DFT results

Task: estimate the r²SCAN result for CrRu4Ga2Al (P4/mmm) (remark: the magnetic order is undecided).
Answer: largest atomic moment 2.15 μB, magnetisation 0.12 T, size of the spin polarisation at Fermi level 55 % and lead of parallel spins over the best other order 1 meV per magnetic atom

Task: estimate the r²SCAN result for Sr3PbS (Cmcm) (remark: the magnetic order is undecided).
Answer: largest atomic moment 0.04 μB, magnetisation 0.03 T and size of the spin polarisation at Fermi level 69 %

Task: estimate the r²SCAN+U result for Pb3Fe4O9 (R-3).
Answer: largest atomic moment 4.00 μB, magnetisation 0.11 T and lead of parallel spins over the best other order -248 meV per magnetic atom

Q: What does r²SCAN give for Ti3VRu8Ge4 (Pm-3m) (remark: the magnetic order is undecided)?
A: The largest atomic moment is 1.03 μB, the magnetisation is 0.00 T, the size of the spin polarisation at Fermi level is 0.00 % and the lead of parallel spins over the best other order is -1 meV per magnetic atom.